Calculations on the Fe-Co compound FeCo (space group R-3m, No. 166) with LDA (VWN) yield an electronic density of states near the Fermi level (within about 0.2 eV) of 1.800 states/eV per atom, a mean Fermi speed of 2.504 10⁵ m/s, a spin polarization P close to the Fermi level of 15.86 % and a maximum spin magnetic moment on a single atom of 1.797 μB. Experimentally, Fe0.5Co0.5 (B2, Pm-3m) has an ordered moment of 3 μB (for Fe, ordered alloy, approximate value, polarised neutron diffraction).
With r2SCAN, we obtain for vanadium niobium carbide (VNbC2) (space group P-6m2, No. 187) a ΔH_f of -0.5 eV/atom.
Calculations on Sn5SeTe4 (space group R-3m) (-0.5% biaxial strain in the (0001) plane) with PBEsol yield a V/N of 30 A^3/atom.
Calculations on the Mn-Co-Pt compound Mn2Co5Pt (space group P4/mmm, No. 123) with PBEsol (remark: doubtful) yield an electronic density of states near the Fermi level (within about 0.2 eV) of 1.397 states/eV per atom.
With MACE-MPA-0 (machine-learned potential), we obtain for In2TaVO8 (space group Amm2) (+2.4% uniaxial strain along [010]) a V/N of 15 A^3/atom.
Calculations on bismuth ruthenium oxide (BiRuO3) (space group R3c, No. 161) (uniaxial strain ∥ [0001]: +1.5%) with r²SCAN+rVV10 yield an electronic density of states near the Fermi level (within about 0.2 eV) of 0.663 states/eV per atom.
Calculations on CdZn3 (space group Pmm2) (+0.8% uniaxial strain along [010]) with PBE yield an electronic density of states near the Fermi level (within about 0.2 eV) of 0.274 states/eV per atom, a mean Fermi speed of 10.96 10⁵ m/s, a total energy per atom referenced to zero strain of 0.258 meV/atom and a uniaxial stress (+ tensile, − compressive) of 0.833 GPa.
Calculations on B2 ScCu (space group Pm-3m, No. 221) with r2SCAN yield a C44 of 51.29 GPa, a Poisson's ratio from the Hill-averaged bulk and shear moduli of 0.302, a longitudinal sound velocity v_l (polycrystalline) of 5.394 km/s, a transverse elastic wave velocity in the polycrystal of 2.872 km/s and a Debye temperature (elastic) of 372.1 K.
With PBEsol, we obtain for a nanosheet of tin selenide (SnSe) (lattice fixed to that of GeSe) a mean NN distance of 2.719 Å, a thickness between the outermost atoms of 3.399 Å and a ⟨d_NN⟩ (Sn site, 5-fold coordination) of 2.872 Å.
With PBEsol, we obtain for titanium niobium chloride (TiNbCl6) (space group Fm-3m, No. 225) a ΔH_f of -1.3 eV/atom.
Calculations on delta′-niobium nitride (space group P63/mmc, No. 194) with LAK yield an electronic density of states near the Fermi level (within about 0.2 eV) of 0.290 states/eV per atom and a mean Fermi speed of 4.257 10⁵ m/s.
With PBE, we obtain for GaAlBi2 (space group P-4m2) (-2% uniaxial strain along [001]) an average lateral strain of 0.659 %.
With r2SCAN, we obtain for a sheet of SnO2 an average in-plane Young's modulus of the sheet of 135.0 N/m.
With PBE, we obtain for W4GaS8 (space group F-43m) a lattice parameter along the a axis of 9.810 Å, a ρ of 7.468 g cm⁻³ and a mean NN distance of 2.351 Å.
Calculations on zirconium hafnium molybdenum silicide (ZrHf2MoSi8) (space group C222, No. 21) with PET-OMAD-S (machine-learned potential) yield a V/N of 15 A^3/atom.
With r2SCAN, we obtain for lithium vanadium pyrophosphate (LiVP2O7) (space group P21, No. 4) a maximum spin magnetic moment on a single atom of 1.870 μB.
Calculations on Al2PSb (space group P3m1) with PBE yield a frequency of the lowest Γ-point optical mode (negative values denote imaginary frequencies) of 68.99 cm^-1.
Calculations on HfTi7Si7Ge (space group Pm, No. 6) (at 3 GPa) with PBEsol yield an electronic density of states near the Fermi level (within about 0.4 eV) of 0.378 states/eV per atom.
With LDA, we obtain for B1 lithium fluoride (uniaxial ε_[001] = +1.6%, ε_⊥ = 0) (remark: doubtful) a hole effective mass m_h* harmonically averaged over directions of 2.361 mₑ.
With revPBE, we obtain for a nanosheet of niobium diselenide (NbSe2) (+2.4% in-plane uniaxial strain perpendicular to the shortest lattice vector) a calculated E_gap of 0.0 eV.
Calculations on NiCu4Al5 (space group C2/m) (on the lattice of AgCu4Al5) with PBE yield an electronic density of states near the Fermi level (within about 0.2 eV) of 0.258 states/eV per atom.
Calculations on the Ta-Mo compound TaMo (space group Cmmm, No. 65) with revPBE yield an electronic density of states near the Fermi level (within about 0.2 eV) of 0.731 states/eV per atom and a mean Fermi speed of 6.460 10⁵ m/s.
With PBE+U, we obtain for lithium copper manganese fluoride (Li4Cu2Mn3F18) (space group C2, No. 5) a maximum spin magnetic moment on a single atom of 3.830 μB.
With PBE, we obtain for MnVO4 (space group P21/c) (+0.8% biaxial strain in the (010) plane) a longest O–X distance (X = first-shell neighbor) of 1.984 Å and a lattice strain Δd/d_0 of the (010) planes of -1.099 %.